Calculated properties

* NTa in P-62m, Pd substituting for Ta (Pd(Ta)), lowest-energy inequivalent site: r²SCAN Pd Bader charge -0.08 e, local magnetic moment on Pd 0 μB, V_rel 1.5 Å3, shortest Pd-N interatomic distance 2.01 angstrom
* bare Pd(111), surface Pd atom (bonded to 9 Pd, and to Mg of the adsorbate; level with the adsorbate-free surface's top heavy atom; one of 3 alike) beside reacted MgCp2 (split into C5H5Mg (on Pd) and C5H5 (on Pd)), coverage 0.95 per nm²: r2SCAN on r2SCAN+rVV10 geometries (remark: other products may be lower) Bader charge on Pd in the ground state -0.29 e, Bader charge on Pd in the core-hole state, including the charge of the hole -0.06 e, CLS_max − CLS_min for Pd 3d5/2 over like atoms (initial state) 0.09 eV
* RhSi in Pnma, vacancy-mediated Pd diffusion, Rh sublattice, paired with V_Rh, lattice parameters b < a < c: r²SCAN Bader charge on Pd in the most stable configuration -0.60 e, magnetic moment of Pd in the lowest-energy state 0 μB, defect relaxation volume in the ground state -4.1 Å3, shortest Pd-Si distance in the lowest-energy state 2.42 angstrom, shortest Pd-Rh distance in the lowest-energy state 2.82 angstrom